Computed values

Crystal  System  Method  Remark  Result
GaP(110), otherwise clean  reaction CH3* + H* → CH4(g) (recombinative desorption) at two bonded surface atoms (Ga-CH3 and P-H), simulation box cross-sectional area: 1.25 nm2  r²SCAN+rVV10  its k-points omit Γ, so the gap may be too wide  position of the reacted slab's lowest empty electronic state relative to E_vac after release of any product gas -3.92 eV
H-saturated Si(001)-(2×1) surface  reaction Ga(CH3)3(g) + H* → Ga(CH3)2* + CH4(g) (exchange with a surface group; the two bonds swap partners) at a surface Ge atom next to Si, simulation box cross-sectional area: 2.36 nm2  r²SCAN+rVV10  its k-points omit Γ, so the gap may be too wide  position of the reacted slab's lowest empty electronic state relative to E_vac after release of any product gas -3.22 eV
Ge(100)-(2×1), with one H on each dimer atom  etch step (*Ge)2(*GeH)Ge• + C2F6(g) → (*Ge)2(*GeH)GeF + CF3(CF2)(g) (the dangling bond taking F from C2F6), 1.28 nm² cell  r²SCAN+rVV10  its k-points omit Γ, so the gap may be too wide  position of the slab's lowest empty electronic level after the step and loss of any gaseous product (vacuum level set to zero) -3.83 eV
Si(100)-(2×1), with one I on each dimer atom  etch step (*Si)2(*SiI)SiI + H2O(g) → (*Si)2(*SiI)Si(OH) + HI(g) (H2O replacing I), 1.18 nm² cell  HSE06-D3(BJ)//r²SCAN+rVV10  includes the strain of a crowded layer; its k-points omit Γ, so the gap may be too wide  position of the slab's lowest empty electronic level after the step and loss of any gaseous product (vacuum level set to zero) -4.00 eV
monoclinic ZrO2(-111) bearing 4.5 bridging OH per nm² (hydroxylated)  reaction O-H* + Zr(NEt2)4 → O-Zr(NEt2)3* + HNEt2 (first ligand exchange), simulation box cross-sectional area: 1.33 nm2  HSE06-D3(BJ)//r²SCAN+rVV10  -  position of the reacted slab's lowest empty electronic state relative to E_vac after release of any product gas -1.38 eV
α-cristobalite SiO2(101) with 4.9 single silanols per nm²  reaction Mg-O-H* + TiCl4 → Mg-O-TiCl3* + HCl (next cycle's ligand exchange; following O-H* + MgCp2 → O-Mg(C5H5)* + CpH and then O-Mg(C5H5)* + H2O → O-Mg(OH)* + CpH; the grafted Mg is bonded to two O and one OH of the surface), 1.63 nm² cell  HSE06-D3(BJ)//r²SCAN+rVV10  the reference surface relaxed to a lower form; the starting fragment isn't quite the equation's  position of the reacted slab's lowest empty electronic state relative to E_vac after release of any product gas -3.23 eV
β-Si3N4(0001) terminated with 6.0 NH2 and 6.0 NH groups per nm²  reaction N-SiH2(NHtBu)* + NH2 → N-SiH(NHtBu)* + NH3 (hydrogen abstraction by a radical; following N-H* + SiH2(NHtBu)2 → N-SiH2(NHtBu)* + tBuNH2; the grafted Si is bonded to one NH of the surface), simulation box cross-sectional area: 1.50 nm2  HSE06-D3(BJ)//r²SCAN+rVV10  -  position of the reacted slab's lowest empty electronic state relative to E_vac after release of any product gas -1.64 eV
monoclinic HfO2(001) bearing 7.6 bridging OH per nm² (hydroxylated)  reaction O-H* + SiH(NMe2)3 → O-SiH(NMe2)2* + HNMe2 (first ligand exchange), simulation box cross-sectional area: 1.06 nm2  HSE06-D3(BJ)//r²SCAN+rVV10  -  position of the reacted slab's lowest empty electronic state relative to E_vac after release of any product gas -1.20 eV